DFT results

We ran r²SCAN+U on Mg31NiO32 (Pm-3m) (at 600 K) and found that its median phonon mean free path for heat conduction is 73 nm, its median group velocity v_g of the heat carriers is 6.2 km/s and its median τ_ph (heat carriers) is 12 ps.